Calculated properties

At the r2SCAN level, orthorhombic tungsten cobalt boride WCoB (Pnma) shows a bulk modulus K of 357 GPa. According to r2SCAN, orthorhombic As1 Bi1 Ca2 O6 (Cmc2₁) has a bulk modulus K of 71 GPa. At the r2SCAN level, hexagonal Lu-Rh-Pt-Sn compound Lu₃RhPt₂Sn₃ (P-62m) shows a bulk modulus K of 125 GPa. According to r2SCAN+rVV10, CsBiHgTe3 (Cmcm) has a bulk modulus K of 22 GPa. According to r2SCAN+U, cubic copper iron oxide Cu₃Fe₅O₁₂ (Im-3) has a bulk modulus K of 198 GPa. At the r2SCAN+U level, U3WO9(OH)3 (R3) shows a bulk modulus K of 65 GPa. At the r2SCAN+rVV10 level, orthorhombic Ca-Cd-Sn compound CaCdSn (Pnma) shows a bulk modulus K of 50 GPa. At the r2SCAN level, trigonal lithium lutetium phosphide Li₆LuP₃ (P-3m1) shows a bulk modulus K of 26 GPa. According to r2SCAN, WFe2 (P63/mmc) (no spin) has a bulk modulus K of 332 GPa. At the r2SCAN+rVV10 level, orthorhombic cadmium antimonide CdSb (Pbca) shows a bulk modulus K of 49 GPa. According to PBE, La2Mg (I4/mmm) has a bulk modulus K of 29 GPa. At the r2SCAN level, rock-salt HoTe (Fm-3m) shows a bulk modulus K of 71 GPa. According to r2SCAN, monoclinic Cd1 Cl4 O2 Y2 (P2₁/m) has a bulk modulus K of 27 GPa. At the r2SCAN+rVV10 level, rhombohedral silver lead selenide Ag₂Pb₃Se₄ (R-3m) shows a bulk modulus K of 58 GPa. According to PBE, cubic Nb-Re-Ru compound Nb₂ReRu (Fm-3m) has a bulk modulus K of 250 GPa. At the PBE level, hexagonal B4 S1 Zr3 (P-6m2) shows a bulk modulus K of 205 GPa.